{"compound": "In6P3AsSb2", "space_group": "P3m1", "system": "+1% uniaxial strain along [0001]", "method": "HSE06", "theoretical energy gap [eV]": 0.0}
{"compound": "YFe₂Al₂ intermetallic", "space_group": "I4/mmm", "system": "FM state", "method": "HSE06", "remark": "doubtful: the cell isn't fully relaxed", "average DOS within approximately ±0.4 eV of the Fermi level [states/eV per atom]": 0.563, "spin polarization P close to the Fermi level [%]": -18.15, "maximum local spin moment [μ_B]": 2.754}